Computed values

| Compound | Space group | Case | Method | Remark | Result | measured |
|---|---|---|---|---|---|---|
| Sc<sub>4</sub>InSnC<sub>2</sub> | P-6m2, no. 187 | La<sub>Sc</sub> (site 1 of 2), 1 in 16 | r2SCAN+D3(BJ)-ATM+SOC | - | substitution energy 1.8 eV | - |
| TiSrP2O8 | No. 15 | germanium atom occupying a phosphorus lattice site, 1/8 substitution | r2SCAN+D3(BJ)-ATM | - | calculated maximum bandgap in the neighbourhood of the Fermi energy 2.414 eV; calculated E<sub>gap</sub> (HOMO-LUMO) 0.761 eV | undoped TiSrP2O8 (phase not stated): optical gap = 3.6 eV (UV absorption edge, UV-Vis absorption) |
| alpha-lead(IV) oxide | Pbcn, no. 60 | Pt<sub>Pb</sub>, 1 in 8 | HISS | - | calculated maximum bandgap in the neighbourhood of the Fermi energy 1.272 eV; calculated E<sub>gap</sub> (HOMO-LUMO) 1.272 eV | undoped PbO2 (β, P42/mnm): optical gap = 1.7 eV |
| La<sub>8</sub>AuZn<sub>2</sub> | C2/m, no. 12 | (0 1 0) facet, 7.8 Å film | r2SCAN | - | density of electronic states g(E) within roughly 0.2 eV on either side of the Fermi level 1.218 states/eV per atom | - |
| ordered In<sub>0.5</sub>Ga<sub>0.5</sub>Bi | C2/m, no. 12 | - | HSE12s | - | density of electronic states g(E) within roughly 0.2 eV on either side of the Fermi level 0.387 states/eV per atom | - |
| MgPd<sub>2</sub>Ga | P6<sub>3</sub>/mmc, no. 194 | Al<sub>Ga</sub>, 1 in 8 | AM05 | doubtful: it includes the strain energy of another functional's geometry | substitution energy -0.2 eV | - |
| ordered FrBr<sub>0.4</sub>I<sub>0.6</sub> | C2/m, no. 12 | (1 1 0) facet, 20.3 Å film | HSE12 | - | E<sub>vac</sub> − E<sub>CBM</sub> 1.5 eV | - |
| IrGeP | Pmn21 | - | r2SCAN+SOC | - | mean atomic volume 16 Å3/atom | - |
| Mn2YB2 | No. 139 | neutral yttrium on the manganese site, relative to the pure elements, supercell of 25 atoms | MACE-MPA-0 (machine-learned potential) | - | defect formation enthalpy ΔH<sub>f</sub> 2.9 eV | - |
| ordered CaMg<sub>0.5</sub>Hg<sub>1.5</sub>O<sub>3</sub> | C2/m, no. 12 | - | revPBE0 | - | polycrystalline shear wave velocity 1.871 km s⁻¹; elastic-constant Debye temperature T<sub>D</sub> 246.7 K | - |
| LaAg<sub>5</sub>Zn<sub>7</sub> | C2, no. 5 | (1 0 0) facet, 4.6 Å film | HSE06 | - | work function φ 4.1 eV | - |
| Y<sub>5</sub>ZrSb<sub>6</sub> | C2/m, no. 12 | (0 1 0) facet, 19.3 Å film | HSE06 | - | calculated energy gap 0.0 eV | - |